DFT results

* Pd3RuPt2Si3 in Amm2: GGA-PBEsol (remark: doubtful: the cell and its end members may not have kept one structure) energy relative to the composition-weighted average of PdRuSi and PdPtSi in their P-62m forms -6.243 meV atom⁻¹